{"compound": "dissociative electron attachment to gas-phase C2H3 yielding CH2C⁻ + H", "system": "parent molecule: vinyl radical", "method": "r2SCAN-D4//ωB97X-D3(BJ)", "remark": "not checked against measurements", "thermochemical threshold at 0 K [eV]": 2.89}
{"compound": "gas-phase dissociative ionization e⁻ + triaz → (CH3)2CHNNN⁺ + iPr + 2 e⁻", "system": "parent molecule: the neutral radical of the 1,3-diisopropyltriazenido ligand", "method": "PBE0-D3(BJ)//ωB97X-D3(BJ)", "remark": "not checked against measurements", "thermochemical threshold at 0 K [eV]": 9.94}
{"compound": "dissociative electron capture by gaseous SnCl3I to give SnCl2I + Cl⁻", "method": "B2GP-PLYP-D3(BJ)//ωB97X-D3(BJ)", "remark": "not checked against measurements", "thermochemical threshold at 0 K [eV]": -0.09}
{"compound": "gas-phase dissociative electron attachment e⁻ + RhMeCl → RhMe + Cl⁻", "method": "PBE0-D3(BJ)//ωB97X-D3(BJ)", "remark": "not checked against measurements; a ground state's spin is unsure", "thermochemical threshold at 0 K [eV]": -0.21}